According to WC, MgTaPt<sub>6</sub> (space group Cmmm) (remark: doubtful: it includes the strain energy of another functional's geometry) has an energy relative to the composition-weighted average of TaPt<sub>3</sub> and MgPt<sub>3</sub> in their I4/mmm forms of -2.007 meV per atom.